Crystal  Space group  System  Theory  Remark  Result
β-gallium oxide  -  defect pair of a Cl dopant on an O site and a Mg dopant on a Ga site, charge 0, on the Ga site with 6 O at 1.94 to 2.07 Å and the O site with 3 Ga at 1.84 to 1.94 Å, atom: Mg with 5 O at 1.96 to 2.14 Å and 1 Cl at 2.40 Å, part of the defect  r2SCAN  -  ground-state partial charge on magnesium from Bader analysis 1.68 e
hydroxylated (0001) surface of α-Al2O3 with a bridging OH density of 15.3 nm⁻²  -  Mg atom (bonded to 3 C, and to 3 O of the surface) of intact adsorbed MgCp2, areal coverage of 0.73 per square nanometer  r2SCAN on r2SCAN+rVV10 geometries  partly dissociated, with a bond stretched by over 18%  Bader effective charge of magnesium in the ground state 1.66 e; Q_Bader of Mg (final state, incl. core-hole charge) 2.07 e; change in adsorbate Bader electron population from the ground state to the core-hole state (overestimates electron transfer) 0.16
clean MgO(100)  -  surface Mg atom (bonded to 5 O, and to N of the adsorbate; 0.2 Å above the adsorbate-free surface's top heavy atom; one of 3 alike) beside intact adsorbed Sn(NMe2)4, areal coverage of 0.71 per square nanometer  r2SCAN on r2SCAN+rVV10 geometries  -  Bader effective charge of magnesium in the ground state 1.68 e; Q_Bader of Mg (final state, incl. core-hole charge) 2.26 e
ScAl  Pm-3m  Mg migration by the vacancy mechanism, on Al's site, paired with a vacancy of Al  r2SCAN  -  net Bader charge of the Mg atom in the transition state 1.06 e; transition-state magnesium magnetic moment 0 μB; saddle-point relaxation volume 15.0 Å3; d_min(Mg-Sc) at the TS 2.94 angstrom; d_min(Mg-Al) at the TS 3.15 angstrom